Computed values

Formula	Symmetry	Functional	V/N [Å³/atom]
zinc gallium arsenide ZnGa₂As₂	Pmn2₁	r²SCAN+rVV10	21
indium boride In₉B	C2/m	DFT-r2SCAN	24
yttrium copper oxide YCu₃O₃	R-3c	DFT-r2SCAN	13
Mn3IrAl2	Amm2	DFT-r2SCAN	14
Mn-Fe compound Mn₄Fe₅	P2₁/m	DFT-r2SCAN	13
strontium technetium oxide SrTcO₃	C2/c	DFT-r2SCAN	13
Ni-Ag-Zn-Bi compound NiAgZnBi₂	R3m	r²SCAN+rVV10	21
CsMn2SbBr2	P63/mmc	DFT-r2SCAN	34
Sn-Bi compound SnBi	P-3m1	r²SCAN+rVV10	36
Ta-V-Bi compound Ta₂VBi	P2₁/m	r²SCAN+rVV10	21
ruthenium niobium oxide RuNb₂O₅	C2/m	DFT-r2SCAN	14
ZrWOs	Imma	DFT-r2SCAN	18
B₅C₂N₅	P3m1	DFT-r2SCAN	6
Ca-Mo-Cu compound Ca₂MoCu	Immm	DFT-r2SCAN	27
Er2LuC2	P3m1	DFT-r2SCAN	20
BeBrCl	Cmc2₁	rev-vdW-DF2	22
cobalt tantalum oxide Co₂TaO₅	P-1	r²SCAN+U	11
yttrium bismuth cobalt oxide YBiCoO₆	P-1	r²SCAN+U+rVV10	13
Fe6Zn	Fmmm	DFT-r2SCAN	12
LaGeP₂	P-1	r²SCAN+rVV10	22
LaYb2N3	P63/mmc	DFT-r2SCAN	15
manganese vanadium telluride Mn₂VTe₅	P1	r²SCAN+rVV10	26
AgFe4F14	P-1	r²SCAN+U	13
ordered Sr₂Hf₀.₅Ti₀.₅O₄	Pbam	DFT-r2SCAN	14
Mg2Ti(CN2)N2	P-3m1	r²SCAN+rVV10	10
YMgScZrO₆	R3	DFT-r2SCAN	12
scandium nickel hydride ScNi₃H	Pm-3m	DFT-PBEsol	10
Na2CdGeS4	Pc	r²SCAN+rVV10	25
In₂SiS₅	P1	r²SCAN+rVV10	24
bismuth aluminum oxide BiAl₃O₆	P-31m	r²SCAN+rVV10	11
CmSeI	Pmmn	r²SCAN+rVV10	37
Sb₂SiS₆	Fdd2	r²SCAN+rVV10	27